Computed values

With DD-r2SCAN, we obtain for a pair made of substitutional Se and an interstitial F atom in Si (net spin 0 μB at charge +1 and 1 μB at charge 0) (remark: it has rearranged away from the named sites; such values missed their lab check) a relaxation energy (charge +1, from the geometry of charge 0) of 0.02 eV, a Huang Rhys factor (charge +1, from the geometry of charge 0) of 2.5, an effective phonon energy (charge +1, along the +1/0 configuration coordinate) of 9 meV, a relaxation energy (charge 0, from the geometry of charge +1) of 0.02 eV, a Huang Rhys factor (charge 0, from the geometry of charge +1) of 2.5 and an effective phonon energy (charge 0, along the +1/0 configuration coordinate) of 9 meV. Calculations on Ge on Al's site in α-Al2O3 (R-3c) (net spin 0 μB at charge +1 and 1 μB at charge 0) with r2SCAN (remark: one charge is never the lowest (negative U); such values missed their lab check) yield a relaxation energy (charge +1, from the geometry of charge 0) of 2.00 eV, a Huang Rhys factor (charge +1, from the geometry of charge 0) of 28, an effective phonon energy (charge +1, along the +1/0 configuration coordinate) of 65 meV, an effective phonon energy (charge 0, along the +1/0 configuration coordinate) of 61 meV and an emission width at 0 K (hole capture at charge 0) of 0.84 eV. Calculations on Re on the Al site in AlN (net spin 0 μB at charge +4 and 1 μB at charge +3) with r2SCAN (remark: an unsure charge correction; one charge would lose its carrier to a band; such values missed their lab check) yield a relaxation energy (charge +4, from the geometry of charge +3) of 0.64 eV, a Huang Rhys factor (charge +4, from the geometry of charge +3) of 9.6, an effective phonon energy (charge +4, along the +4/+3 configuration coordinate) of 56 meV, a relaxation energy (charge +3, from the geometry of charge +4) of 0.69 eV, a Huang Rhys factor (charge +3, from the geometry of charge +4) of 10 and an effective phonon energy (charge +3, along the +4/+3 configuration coordinate) of 58 meV.